CaAl2Ga2O7 (P-1)
functional: B1WC
remark: doubtful: it includes the strain energy of another functional's geometry
ΔH_mix relative to CaGa4O7 (C2/c) and CaAl4O7 (C2/c): 2.706 meV/atom